Calculated properties

HSE run on Mg3Cd3S4Se2 (space group P3m1), +3% biaxial strain in the (0001) plane finished: theoretical energy gap = 2.4 eV
MS1 run on Mg3BN3 (space group P4/mmm), +1% uniaxial strain along [001] finished: theoretical energy gap = 0.7 eV